Relaxed structures from a DFT study of Zr on Mo's site beside an adatom of H in free-standing monolayer 2H-MoSe2

They can include metastable forms and reference structures, such as a clean host or a free molecule. Learned potentials proposed many of the starting structures, and made any amorphous part.

A slab (HMo35Se72Zr, charge -1), relaxed in r2SCAN+rVV10:
109
Lattice="19.822 0 0 -9.911 17.1663 0 0 0 19" pbc="T T F"
Se 3.302 1.903 7.735
Se 6.61 1.906 7.709
Se 9.913 1.906 7.698
Se 13.217 1.905 7.698
Se 16.528 1.902 7.716
Se 0.007 2.006 7.664
Se -1.656 4.796 7.699
Se 1.665 4.795 7.706
Se 4.958 4.767 7.707
Se 8.262 4.767 7.699
Se 11.566 4.767 7.696
Se 14.871 4.768 7.698
Se -3.302 7.64 7.694
Se 0.001 7.641 7.697
Se 3.305 7.639 7.696
Se 6.609 7.629 7.7
Se 9.914 7.628 7.699
Se 13.218 7.629 7.699
Se -4.948 10.488 7.7
Se -1.651 10.495 7.697
Se 1.648 10.493 7.695
Se 4.949 10.485 7.696
Se 8.262 10.489 7.707
Se 11.566 10.489 7.709
Se -6.596 13.334 7.719
Se -0.003 13.349 7.696
Se 3.295 13.345 7.696
Se 6.591 13.328 7.706
Se -3.303 13.352 7.708
Se 9.914 13.355 7.734
Se -8.163 16.158 7.691
Se -4.934 16.212 7.719
Se -1.645 16.209 7.699
Se 1.644 16.207 7.693
Se 4.93 16.203 7.699
Se 8.178 16.158 7.665
Zr 0.001 0 9.365
Mo 3.358 -0.001 9.395
Mo -1.664 2.909 9.363
Mo 1.674 2.91 9.373
Mo 4.966 2.865 9.371
Mo 8.266 2.861 9.358
Mo 11.565 2.86 9.353
Mo 14.866 2.862 9.356
Mo -3.307 5.744 9.355
Mo 0.002 5.746 9.359
Mo 3.312 5.746 9.36
Mo 6.613 5.724 9.357
Mo 9.915 5.72 9.354
Mo 13.217 5.721 9.353
Mo -4.95 8.583 9.356
Mo -1.651 8.592 9.355
Mo 1.652 8.592 9.355
Mo 4.953 8.585 9.356
Mo 8.261 8.578 9.357
Mo 11.566 8.578 9.358
Mo -6.59 11.423 9.368
Mo -3.298 11.441 9.36
Mo -0.001 11.445 9.355
Mo 3.296 11.44 9.355
Mo 6.592 11.426 9.36
Mo 9.913 11.434 9.371
Mo -8.232 14.258 9.394
Mo -4.942 14.298 9.375
Mo -1.646 14.302 9.36
Mo 1.645 14.301 9.354
Mo 4.936 14.293 9.359
Mo 8.229 14.262 9.373
Mo -3.277 17.163 9.367
Mo 0.003 17.162 9.355
Mo 3.284 17.159 9.354
Mo 6.56 17.153 9.363
Se 3.314 1.929 11.03
Se 6.623 1.911 11.021
Se 9.918 1.906 11.011
Se 13.214 1.905 11.009
Se 16.518 1.908 11.008
Se -1.662 4.806 11.018
Se 1.664 4.811 11.023
Se 4.963 4.78 11.018
Se 8.266 4.77 11.012
Se 11.567 4.766 11.009
Se 14.868 4.771 11.01
Se -3.301 7.639 11.015
Se 0 7.645 11.015
Se 3.305 7.644 11.017
Se 6.608 7.629 11.012
Se 9.914 7.624 11.012
Se 13.22 7.624 11.011
Se -4.94 10.476 11.021
Se -1.647 10.492 11.015
Se 1.648 10.493 11.014
Se 4.944 10.483 11.017
Se 8.253 10.479 11.017
Se 11.568 10.475 11.021
Se -6.574 13.303 11.039
Se -3.288 13.343 11.023
Se 0.002 13.347 11.015
Se 3.29 13.344 11.015
Se 6.577 13.32 11.022
Se 9.898 13.332 11.031
Se -4.896 16.209 11.039
Se -1.631 16.207 11.021
Se 1.645 16.206 11.014
Se 4.918 16.204 11.018
Se 0 2.04 11.073
Se 8.145 16.147 11.074
Se -8.06 16.097 11.171
H -9.449 16.889 11.336

A slab (HMo35Se72Zr, charge -1), relaxed in r2SCAN+rVV10:
109
Lattice="19.822 0 0 -9.911 17.1663 0 0 0 19" pbc="T T F"
Se 3.299 1.904 7.219
Se 6.608 1.904 7.203
Se 9.909 1.906 7.203
Se 13.21 1.905 7.213
Se 16.516 1.913 7.227
Se 0.001 2.021 7.154
Se -1.661 4.799 7.209
Se 1.66 4.804 7.2
Se 4.954 4.769 7.203
Se 8.257 4.766 7.203
Se 11.56 4.767 7.206
Se 14.863 4.77 7.21
Se -3.305 7.639 7.201
Se -0.001 7.642 7.2
Se 3.303 7.64 7.198
Se 6.606 7.627 7.204
Se 9.909 7.627 7.206
Se 13.214 7.628 7.206
Se -4.947 10.484 7.201
Se -1.649 10.491 7.2
Se 1.649 10.492 7.199
Se 4.946 10.482 7.202
Se 8.256 10.486 7.214
Se 11.564 10.485 7.211
Se -6.585 13.327 7.209
Se -3.292 13.343 7.2
Se 0.001 13.347 7.199
Se 3.294 13.345 7.205
Se 6.583 13.321 7.203
Se 9.915 13.345 7.226
Se -8.159 16.155 7.154
Se -4.92 16.201 7.2
Se -1.642 16.205 7.198
Se 1.641 16.208 7.202
Se 4.918 16.206 7.203
Se 8.182 16.167 7.224
Zr 0.073 0.042 8.866
Mo 16.422 0.005 8.88
Mo -1.671 2.911 8.873
Mo 1.667 2.92 8.864
Mo 4.96 2.863 8.859
Mo 8.259 2.859 8.859
Mo 11.556 2.86 8.863
Mo 14.858 2.867 8.871
Mo -3.311 5.746 8.865
Mo 0.002 5.748 8.862
Mo 3.309 5.746 8.859
Mo 6.606 5.721 8.859
Mo 9.908 5.72 8.861
Mo 13.21 5.723 8.863
Mo -4.952 8.584 8.862
Mo -1.651 8.592 8.86
Mo 1.651 8.592 8.859
Mo 4.951 8.582 8.86
Mo 8.256 8.576 8.864
Mo 11.562 8.577 8.863
Mo -6.589 11.425 8.865
Mo -3.295 11.439 8.86
Mo 0.001 11.444 8.858
Mo 3.296 11.437 8.861
Mo 6.585 11.423 8.869
Mo 9.912 11.433 8.871
Mo 8.216 14.218 8.88
Mo -8.225 14.261 8.873
Mo -4.931 14.293 8.862
Mo -1.643 14.299 8.859
Mo 1.643 14.301 8.861
Mo 4.937 14.294 8.865
Mo -6.547 17.149 8.864
Mo -3.279 17.157 8.859
Mo -0.003 17.161 8.86
Mo 3.275 17.156 8.869
Se 3.305 1.907 10.506
Se 6.609 1.904 10.515
Se 9.905 1.905 10.517
Se 13.201 1.908 10.522
Se 16.511 1.929 10.524
Se -1.66 4.808 10.524
Se 1.664 4.809 10.523
Se 4.955 4.77 10.515
Se 8.256 4.765 10.516
Se 11.558 4.768 10.519
Se 14.861 4.779 10.521
Se -3.303 7.643 10.523
Se 0.001 7.645 10.52
Se 3.302 7.639 10.52
Se 6.603 7.624 10.517
Se 9.909 7.624 10.519
Se 13.215 7.629 10.519
Se -4.943 10.483 10.523
Se -1.647 10.492 10.519
Se 1.647 10.491 10.519
Se 4.938 10.475 10.524
Se 8.253 10.477 10.522
Se 11.57 10.479 10.521
Se -6.576 13.323 10.524
Se -3.289 13.343 10.52
Se -0.001 13.345 10.519
Se 3.287 13.341 10.52
Se 6.567 13.306 10.537
Se 9.927 13.333 10.524
Se -4.913 16.202 10.523
Se -1.643 16.205 10.52
Se 1.63 16.204 10.524
Se 4.896 16.199 10.537
Se 8.178 16.165 10.469
Se 0.01 2.035 10.579
Se -8.143 16.156 10.579
H 7.713 15.896 11.846

A slab (HMo35Se72Zr, charge -1), relaxed in r2SCAN+rVV10:
109
Lattice="19.822 0 0 -9.911 17.1663 0 0 0 19" pbc="T T F"
Se 6.607 1.905 7.744
Se -0.007 2.013 7.719
Se 1.66 4.801 7.746
Se 4.953 4.77 7.745
Se 8.257 4.767 7.744
Se -3.302 7.637 7.745
Se 0.002 7.644 7.743
Se 3.306 7.643 7.742
Se 6.605 7.63 7.748
Se 9.908 7.627 7.747
Se 13.216 7.625 7.747
Se -4.947 10.485 7.741
Se -1.646 10.493 7.741
Se 1.654 10.495 7.746
Se -3.293 13.345 7.741
Se 0.006 13.35 7.747
Se -8.183 16.16 7.714
Se -4.93 16.203 7.743
Se -1.643 16.207 7.741
Se 3.295 1.904 7.762
Se 9.913 1.906 7.75
Se 13.219 1.902 7.771
Se 16.53 1.883 7.821
Se -1.659 4.799 7.756
Se 11.563 4.763 7.751
Se 14.87 4.759 7.764
Se 4.952 10.489 7.756
Se 8.252 10.49 7.762
Se 11.562 10.488 7.752
Se -6.591 13.331 7.752
Se 3.303 13.348 7.765
Se 6.592 13.337 7.785
Se 9.903 13.356 7.788
Se 1.65 16.209 7.758
Se 4.941 16.208 7.808
Se 8.167 16.159 7.776
Zr 0.019 0.02 9.436
Mo 13.182 -0.001 9.436
Mo -1.657 2.924 9.432
Mo 1.669 2.918 9.413
Mo 4.958 2.863 9.401
Mo 8.258 2.86 9.401
Mo 11.559 2.86 9.414
Mo 14.857 2.863 9.436
Mo -3.307 5.747 9.413
Mo 3.309 5.747 9.402
Mo 6.606 5.721 9.401
Mo 9.908 5.719 9.402
Mo 13.212 5.722 9.408
Mo 0.004 5.752 9.408
Mo -4.951 8.584 9.402
Mo -1.649 8.593 9.402
Mo 1.653 8.593 9.403
Mo 4.952 8.583 9.407
Mo 8.256 8.576 9.408
Mo 11.564 8.576 9.403
Mo -6.589 11.426 9.405
Mo -3.295 11.44 9.4
Mo 0.002 11.444 9.403
Mo 3.296 11.436 9.415
Mo 6.59 11.426 9.429
Mo 9.912 11.427 9.418
Mo -8.225 14.262 9.422
Mo -4.934 14.293 9.404
Mo -1.644 14.3 9.402
Mo 1.645 14.299 9.416
Mo 4.935 14.283 9.446
Mo -6.556 17.154 9.409
Mo -3.284 17.158 9.4
Mo -0.006 17.162 9.407
Mo 8.227 14.247 9.462
Mo 6.562 17.139 9.496
Se 3.306 1.907 11.052
Se 6.607 1.905 11.055
Se 9.9 1.907 11.062
Se 13.196 1.916 11.087
Se 0.014 2.036 11.135
Se 16.526 1.963 11.089
Se -1.653 4.824 11.078
Se 1.667 4.81 11.068
Se 4.955 4.77 11.056
Se 8.255 4.766 11.057
Se 11.557 4.772 11.063
Se 14.862 4.787 11.072
Se -3.302 7.648 11.065
Se 0.002 7.649 11.064
Se 3.303 7.639 11.065
Se 6.605 7.622 11.061
Se 9.911 7.623 11.06
Se 13.216 7.63 11.06
Se -4.942 10.484 11.062
Se -1.649 10.493 11.061
Se 1.643 10.487 11.067
Se 4.941 10.472 11.077
Se 8.259 10.471 11.073
Se 11.574 10.476 11.063
Se -6.574 13.323 11.069
Se -3.291 13.343 11.061
Se -0.007 13.344 11.066
Se 3.275 13.325 11.085
Se 6.578 13.305 11.11
Se 9.939 13.314 11.08
Se -8.147 16.157 11.13
Se -4.919 16.202 11.064
Se -1.651 16.205 11.063
Se 1.615 16.204 11.079
Se 4.837 16.167 11.121
Se 8.353 16.084 11.255
H 6.848 16.687 11.286

A slab (HMo35Se72Zr, charge -1), relaxed in HSE06:
109
Lattice="19.6876 0 0 -9.8438 17.05 0 0 0 19" pbc="T T F"
Se 3.279 1.891 7.741
Se 6.564 1.893 7.713
Se 9.844 1.893 7.702
Se 13.125 1.892 7.701
Se 16.414 1.89 7.72
Se 0.006 1.997 7.667
Se 4.923 4.736 7.711
Se 8.204 4.735 7.703
Se 11.485 4.735 7.699
Se 14.768 4.737 7.701
Se -1.647 4.764 7.702
Se 1.652 4.763 7.711
Se -3.281 7.589 7.697
Se 0 7.589 7.7
Se 3.281 7.587 7.7
Se 6.562 7.578 7.704
Se 9.845 7.577 7.703
Se 13.126 7.578 7.702
Se -4.917 10.417 7.704
Se -1.642 10.425 7.701
Se 1.636 10.422 7.699
Se 4.913 10.414 7.7
Se 8.204 10.418 7.711
Se 11.486 10.418 7.713
Se -6.554 13.245 7.725
Se 6.545 13.238 7.711
Se -3.284 13.263 7.714
Se -0.005 13.259 7.701
Se 3.271 13.255 7.7
Se 9.845 13.264 7.741
Se -8.106 16.046 7.695
Se 8.117 16.046 7.667
Se -4.904 16.103 7.725
Se -1.636 16.099 7.704
Se 1.631 16.097 7.697
Se 4.895 16.094 7.702
Mo 11.484 2.841 9.348
Mo 13.125 5.683 9.348
Zr -0.001 0.001 9.362
Mo 3.336 0.003 9.394
Mo 4.931 2.847 9.369
Mo 8.209 2.843 9.354
Mo 14.762 2.843 9.352
Mo -1.657 2.891 9.36
Mo 1.664 2.892 9.372
Mo -3.287 5.706 9.35
Mo 0 5.707 9.356
Mo 3.289 5.708 9.358
Mo 6.567 5.685 9.354
Mo 9.846 5.682 9.35
Mo -4.918 8.526 9.352
Mo -1.642 8.534 9.351
Mo 1.639 8.534 9.352
Mo 4.918 8.527 9.353
Mo 8.203 8.52 9.354
Mo 11.486 8.519 9.354
Mo -6.547 11.345 9.365
Mo 6.545 11.348 9.358
Mo -3.277 11.364 9.357
Mo -0.002 11.368 9.352
Mo 3.273 11.363 9.352
Mo 9.844 11.356 9.369
Mo -4.911 14.202 9.374
Mo -1.636 14.206 9.357
Mo 1.632 14.204 9.351
Mo 4.901 14.196 9.356
Mo 8.171 14.162 9.372
Mo 11.509 14.159 9.394
Mo -3.255 17.047 9.365
Mo 0.001 17.046 9.352
Mo 3.259 17.043 9.35
Mo 6.511 17.039 9.36
Se 3.291 1.919 11.021
Se 6.578 1.899 11.011
Se 9.849 1.894 11
Se 13.122 1.893 10.998
Se 16.403 1.896 10.995
Se 4.928 4.749 11.008
Se 8.208 4.738 11.002
Se 11.487 4.734 10.998
Se 14.765 4.739 10.998
Se -1.653 4.774 11.007
Se 1.651 4.78 11.013
Se -3.281 7.587 11.004
Se -0.002 7.594 11.005
Se 3.281 7.593 11.007
Se 6.562 7.578 11.002
Se 9.845 7.572 11.002
Se 13.128 7.573 11
Se -4.908 10.404 11.011
Se -1.637 10.421 11.005
Se 1.635 10.422 11.003
Se 4.908 10.412 11.007
Se 8.195 10.407 11.008
Se 11.488 10.403 11.011
Se -6.531 13.21 11.031
Se 6.53 13.23 11.013
Se 9.827 13.24 11.021
Se -3.268 13.253 11.013
Se 0 13.257 11.005
Se 3.266 13.254 11.005
Se -4.862 16.1 11.031
Se -1.621 16.098 11.011
Se 1.632 16.097 11.004
Se 4.883 16.095 11.007
Se -0.003 2.031 11.065
Se 8.084 16.037 11.065
Se -7.997 15.983 11.166
H -9.369 16.773 11.333

A slab (HMo35Se72Zr, charge -1), relaxed in HSE06:
109
Lattice="19.6876 0 0 -9.8438 17.05 0 0 0 19" pbc="T T F"
Se 3.277 1.891 7.224
Se 6.564 1.892 7.207
Se 9.842 1.893 7.209
Se 13.12 1.892 7.221
Se 16.402 1.901 7.236
Se 0 2.014 7.156
Se 4.921 4.739 7.207
Se 8.202 4.735 7.208
Se 11.482 4.735 7.211
Se 14.762 4.739 7.217
Se -1.651 4.767 7.215
Se 1.649 4.773 7.204
Se -3.282 7.588 7.207
Se -0.001 7.591 7.205
Se 3.281 7.59 7.203
Se 6.561 7.577 7.209
Se 9.842 7.576 7.211
Se 13.125 7.577 7.212
Se -4.913 10.413 7.206
Se -1.637 10.421 7.205
Se 1.638 10.422 7.205
Se 4.913 10.412 7.208
Se 8.199 10.416 7.22
Se 11.486 10.414 7.216
Se -6.541 13.236 7.215
Se 6.539 13.231 7.212
Se -3.27 13.253 7.205
Se 0.001 13.257 7.205
Se 3.273 13.256 7.213
Se 9.848 13.253 7.234
Se -8.099 16.043 7.156
Se -4.886 16.091 7.204
Se -1.631 16.096 7.203
Se 1.63 16.098 7.209
Se 4.884 16.097 7.213
Se 8.121 16.056 7.23
Zr 0.074 0.042 8.863
Mo 16.307 0.008 8.883
Mo 4.927 2.844 8.856
Mo 8.203 2.841 8.857
Mo 11.477 2.842 8.863
Mo 14.756 2.849 8.871
Mo -1.663 2.893 8.872
Mo 1.658 2.903 8.861
Mo -3.29 5.708 8.863
Mo 0.002 5.71 8.86
Mo 3.287 5.708 8.856
Mo 6.562 5.683 8.857
Mo 9.841 5.681 8.859
Mo 13.12 5.685 8.862
Mo -4.918 8.527 8.86
Mo -1.64 8.534 8.858
Mo 1.64 8.535 8.857
Mo 4.917 8.525 8.859
Mo 8.2 8.518 8.862
Mo 11.484 8.519 8.862
Mo -6.544 11.346 8.863
Mo 6.539 11.345 8.869
Mo -3.273 11.362 8.858
Mo 0.001 11.367 8.857
Mo 3.274 11.36 8.861
Mo 9.846 11.354 8.871
Mo 8.161 14.118 8.882
Mo -8.17 14.162 8.872
Mo -4.898 14.196 8.86
Mo -1.633 14.202 8.857
Mo 1.631 14.205 8.861
Mo 4.904 14.198 8.868
Mo -6.5 17.034 8.861
Mo -3.257 17.042 8.856
Mo -0.003 17.045 8.859
Mo 3.251 17.04 8.87
Se 3.282 1.895 10.493
Se 6.564 1.892 10.505
Se 9.837 1.893 10.508
Se 13.11 1.896 10.515
Se 16.399 1.921 10.517
Se 4.921 4.738 10.505
Se 8.2 4.734 10.506
Se 11.479 4.737 10.51
Se 14.759 4.749 10.514
Se -1.648 4.777 10.516
Se 1.654 4.777 10.513
Se -3.281 7.592 10.514
Se 0.001 7.594 10.511
Se 3.279 7.588 10.511
Se 6.558 7.572 10.508
Se 9.842 7.572 10.51
Se 13.126 7.578 10.51
Se -4.909 10.412 10.514
Se -1.636 10.422 10.51
Se 1.635 10.42 10.511
Se 4.904 10.403 10.517
Se 8.197 10.405 10.515
Se 11.493 10.407 10.513
Se -6.531 13.233 10.515
Se 6.521 13.214 10.532
Se 9.863 13.24 10.516
Se -3.267 13.253 10.511
Se -0.002 13.255 10.511
Se 3.264 13.251 10.513
Se -4.88 16.093 10.513
Se -1.633 16.096 10.511
Se 1.617 16.095 10.517
Se 4.86 16.089 10.533
Se 8.122 16.055 10.461
Se 0.01 2.026 10.573
Se -8.083 16.045 10.572
H 7.688 15.804 11.844

A slab (HMo35Se72Zr, charge -2, net moment 1 μB), relaxed in r2SCAN+rVV10:
109
Lattice="19.822 0 0 -9.911 17.1663 0 0 0 19" pbc="T T F"
Se 6.599 1.901 7.248
Se 9.903 1.903 7.232
Se 13.212 1.905 7.225
Se 16.523 1.948 7.205
Se 0.004 1.98 7.232
Se -1.65 4.8 7.243
Se 8.253 4.767 7.242
Se 11.56 4.772 7.231
Se 14.867 4.787 7.227
Se -3.299 7.646 7.236
Se 0.004 7.645 7.244
Se 3.303 7.641 7.248
Se 9.908 7.632 7.245
Se 13.216 7.637 7.238
Se -4.948 10.492 7.242
Se -1.647 10.495 7.242
Se 1.653 10.493 7.247
Se -3.298 13.345 7.245
Se -0.001 13.344 7.239
Se 3.303 13.34 7.25
Se -1.652 16.202 7.236
Se 1.627 16.197 7.221
Se 4.896 16.178 7.191
Se 3.29 1.898 7.277
Se 1.658 4.794 7.251
Se 4.949 4.766 7.252
Se 6.603 7.63 7.251
Se 4.953 10.491 7.256
Se 8.255 10.493 7.262
Se 11.564 10.495 7.253
Se -6.596 13.337 7.261
Se 6.614 13.337 7.284
Se 9.899 13.367 7.307
Se -8.196 16.168 7.251
Se -4.937 16.2 7.253
Se 8.183 16.159 7.268
Mo 16.407 0.034 8.807
Mo -1.668 2.913 8.906
Mo 1.663 2.916 8.923
Mo 4.956 2.86 8.91
Mo 8.259 2.857 8.894
Mo 11.559 2.86 8.88
Mo 14.867 2.876 8.873
Mo -3.308 5.749 8.892
Mo 3.306 5.745 8.908
Mo 6.606 5.721 8.902
Mo 9.911 5.719 8.893
Mo 13.214 5.726 8.887
Mo 0.001 5.752 8.906
Mo -4.95 8.587 8.896
Mo -1.65 8.595 8.9
Mo 1.651 8.595 8.906
Mo 4.951 8.585 8.909
Mo 8.257 8.578 8.907
Mo 11.566 8.579 8.899
Mo -6.587 11.428 8.91
Mo -3.294 11.44 8.902
Mo 0.001 11.445 8.902
Mo 3.295 11.44 8.911
Mo 6.593 11.427 8.927
Mo 9.914 11.425 8.92
Mo -8.221 14.261 8.942
Mo -4.934 14.291 8.913
Mo -1.645 14.298 8.899
Mo 1.642 14.301 8.895
Mo 4.944 14.293 8.911
Mo 3.271 17.147 8.87
Mo -6.552 17.15 8.926
Mo -3.284 17.154 8.903
Mo -0.003 17.158 8.889
Zr 19.816 0.002 8.985
Mo 8.231 14.263 8.985
Se 9.916 1.904 10.542
Se 13.217 1.901 10.521
Se 16.518 1.896 10.521
Se 11.566 4.761 10.541
Se 14.865 4.769 10.541
Se 13.219 7.624 10.55
Se 1.644 16.211 10.548
Se 4.934 16.227 10.53
Se 3.301 1.909 10.564
Se 6.614 1.903 10.557
Se -0.004 2.038 10.642
Se -1.666 4.805 10.559
Se 1.657 4.81 10.572
Se 4.955 4.771 10.561
Se 8.262 4.763 10.551
Se -3.303 7.64 10.556
Se -0.003 7.647 10.564
Se 3.301 7.641 10.567
Se 6.606 7.623 10.562
Se 9.915 7.62 10.554
Se -4.94 10.48 10.563
Se -1.647 10.493 10.561
Se 1.645 10.495 10.567
Se 4.939 10.48 10.575
Se 8.258 10.473 10.575
Se 11.576 10.474 10.565
Se -6.57 13.318 10.583
Se -3.285 13.342 10.564
Se 0.002 13.35 10.558
Se 6.561 13.316 10.6
Se 9.93 13.31 10.584
Se 3.288 13.353 10.562
Se -8.142 16.157 10.649
Se -4.912 16.2 10.575
Se -1.638 16.206 10.557
Se 8.256 16.092 10.874
H 9.269 15.461 11.809

A slab (HMo35Se72Zr, charge -2, net moment 1 μB), relaxed in r2SCAN+rVV10:
109
Lattice="19.822 0 0 -9.911 17.1663 0 0 0 19" pbc="T T F"
Se 3.305 1.905 7.735
Se 6.611 1.907 7.713
Se 9.915 1.905 7.702
Se 13.22 1.904 7.702
Se 16.53 1.901 7.718
Se 0.009 2.004 7.667
Se -1.653 4.794 7.702
Se 1.666 4.794 7.709
Se 4.96 4.766 7.711
Se 8.265 4.767 7.704
Se 11.568 4.766 7.7
Se 14.873 4.766 7.702
Se -3.301 7.638 7.698
Se 0.003 7.638 7.701
Se 3.308 7.637 7.7
Se 6.61 7.628 7.704
Se 9.916 7.627 7.704
Se 13.219 7.628 7.703
Se -4.948 10.485 7.705
Se -1.649 10.493 7.702
Se 1.651 10.491 7.7
Se 4.951 10.483 7.7
Se 8.264 10.488 7.711
Se 11.566 10.489 7.713
Se -6.594 13.334 7.722
Se -0.001 13.348 7.702
Se 3.297 13.344 7.701
Se 6.592 13.327 7.709
Se -3.302 13.351 7.712
Se 9.914 13.352 7.735
Se -8.161 16.156 7.694
Se -4.932 16.211 7.721
Se -1.643 16.209 7.704
Se 1.646 16.207 7.697
Se 4.932 16.201 7.702
Se 8.18 16.157 7.667
Zr 0.003 -0.002 9.364
Mo 3.363 0.006 9.394
Mo -1.663 2.906 9.365
Mo 1.679 2.907 9.374
Mo 4.965 2.864 9.372
Mo 8.268 2.861 9.36
Mo 11.568 2.859 9.355
Mo 14.871 2.859 9.358
Mo -3.303 5.74 9.357
Mo 0.004 5.744 9.361
Mo 3.313 5.743 9.362
Mo 6.615 5.723 9.359
Mo 9.917 5.719 9.356
Mo 13.219 5.72 9.355
Mo -4.949 8.58 9.358
Mo -1.649 8.588 9.357
Mo 1.655 8.588 9.357
Mo 4.956 8.583 9.358
Mo 8.262 8.577 9.359
Mo 11.568 8.576 9.36
Mo -6.591 11.424 9.369
Mo -3.296 11.441 9.362
Mo 0.002 11.443 9.357
Mo 3.301 11.439 9.357
Mo 6.593 11.426 9.362
Mo 9.914 11.435 9.373
Mo -4.941 14.297 9.376
Mo -1.645 14.301 9.362
Mo 1.649 14.301 9.356
Mo 4.938 14.292 9.36
Mo 8.232 14.26 9.374
Mo 11.587 14.253 9.394
Mo -3.277 17.163 9.369
Mo 0.006 17.163 9.357
Mo 3.288 17.157 9.356
Mo 6.562 17.154 9.364
Se 3.316 1.929 11.032
Se 6.624 1.911 11.02
Se 9.92 1.906 11.011
Se 13.217 1.904 11.009
Se 16.52 1.906 11.008
Se -1.659 4.803 11.018
Se 1.665 4.809 11.022
Se 4.964 4.778 11.017
Se 8.268 4.769 11.012
Se 11.569 4.765 11.009
Se 14.871 4.768 11.009
Se -3.301 7.637 11.015
Se 0.003 7.643 11.015
Se 3.308 7.642 11.017
Se 6.61 7.628 11.013
Se 9.915 7.622 11.013
Se 13.221 7.623 11.011
Se -4.94 10.475 11.02
Se -1.644 10.49 11.014
Se 1.651 10.491 11.013
Se 4.946 10.481 11.017
Se 8.255 10.479 11.017
Se 11.568 10.475 11.021
Se -6.573 13.304 11.038
Se -3.288 13.343 11.022
Se 0.004 13.346 11.014
Se 3.293 13.343 11.015
Se 6.579 13.32 11.022
Se 9.898 13.331 11.031
Se -4.895 16.208 11.038
Se -1.63 16.208 11.019
Se 1.647 16.207 11.014
Se 4.921 16.202 11.017
Se 0.002 2.037 11.072
Se 8.148 16.147 11.072
Se -8.057 16.097 11.166
H -9.438 16.904 11.333

A slab (HMo35Se72Zr, charge -2, net moment 1 μB), relaxed in r2SCAN+rVV10:
109
Lattice="19.822 0 0 -9.911 17.1663 0 0 0 19" pbc="T T F"
Se 0 2 7.242
Se 8.23 10.477 7.245
Se 11.593 10.477 7.245
Se 3.293 1.899 7.298
Se 6.605 1.897 7.28
Se 9.911 1.898 7.275
Se 13.217 1.897 7.28
Se 16.529 1.899 7.298
Se -1.656 4.798 7.276
Se 1.656 4.798 7.276
Se 4.948 4.765 7.275
Se 8.255 4.761 7.267
Se 11.567 4.761 7.267
Se 14.875 4.765 7.275
Se -3.298 7.642 7.273
Se 0 7.645 7.277
Se 3.299 7.642 7.273
Se 6.594 7.622 7.265
Se 9.911 7.626 7.262
Se 13.229 7.622 7.265
Se -4.945 10.494 7.284
Se -1.648 10.496 7.283
Se 1.648 10.496 7.283
Se 4.945 10.494 7.284
Se -6.598 13.343 7.313
Se -3.297 13.346 7.291
Se 0 13.346 7.285
Se 3.297 13.346 7.291
Se 6.598 13.343 7.313
Se -8.175 16.147 7.271
Se 8.175 16.147 7.27
Se -4.927 16.196 7.289
Se -1.644 16.201 7.281
Se 1.644 16.201 7.281
Se 4.927 16.196 7.289
Se 9.911 13.365 7.36
Mo -1.665 2.917 8.942
Mo 1.665 2.917 8.942
Mo 4.957 2.862 8.934
Mo 8.26 2.857 8.928
Mo 11.562 2.857 8.928
Mo 14.865 2.862 8.934
Mo -3.305 5.745 8.932
Mo 0 5.749 8.936
Mo 3.305 5.745 8.932
Mo 6.605 5.72 8.924
Mo 9.911 5.717 8.917
Mo 13.218 5.72 8.924
Mo -4.95 8.582 8.931
Mo -1.65 8.593 8.938
Mo 1.651 8.593 8.938
Mo 4.951 8.582 8.931
Mo 8.248 8.574 8.913
Mo 11.575 8.574 8.913
Mo -6.591 11.432 8.948
Mo -3.293 11.439 8.946
Mo 0 11.443 8.944
Mo 3.293 11.439 8.946
Mo 6.592 11.432 8.948
Mo 9.912 11.377 8.865
Mo -1.643 14.298 8.945
Mo 1.644 14.298 8.945
Mo -3.28 17.155 8.942
Mo 0 17.159 8.937
Mo 3.281 17.155 8.942
Zr 0 0.005 8.966
Mo -8.218 14.273 9.005
Mo -4.932 14.293 8.959
Mo 4.933 14.293 8.959
Mo 8.219 14.273 9.005
Mo -6.546 17.157 8.951
Mo 6.547 17.157 8.951
Se 3.303 1.917 10.587
Se 6.611 1.909 10.588
Se 9.911 1.908 10.586
Se 13.211 1.909 10.588
Se 16.52 1.917 10.587
Se -1.66 4.806 10.597
Se 1.66 4.806 10.597
Se 4.956 4.773 10.584
Se 8.261 4.769 10.577
Se 11.561 4.769 10.577
Se 14.866 4.773 10.585
Se -3.304 7.639 10.593
Se 0 7.643 10.597
Se 3.305 7.639 10.593
Se 6.609 7.625 10.58
Se 9.911 7.628 10.563
Se 13.213 7.625 10.58
Se -4.946 10.476 10.6
Se -1.647 10.488 10.603
Se 1.647 10.488 10.603
Se 4.947 10.476 10.6
Se 8.271 10.48 10.571
Se 11.552 10.48 10.572
Se -6.565 13.315 10.63
Se -3.284 13.34 10.609
Se 0 13.345 10.604
Se 3.284 13.34 10.609
Se 6.565 13.315 10.63
Se -4.914 16.208 10.613
Se -1.639 16.208 10.601
Se 1.64 16.208 10.601
Se 4.915 16.208 10.613
Se 0 2.024 10.658
Se -8.148 16.191 10.672
Se 8.149 16.191 10.672
Se 9.911 13.452 10.777
H 9.91 14.631 11.758
